Simulation summary

[r²SCAN] AuVS2 (R-3m), under 15 GPa: ΔV/V0 = -11.63 %
[HSE06] Pb2TiO4 (I4/mmm), under 6 GPa: ΔV/V0 = -3.863 %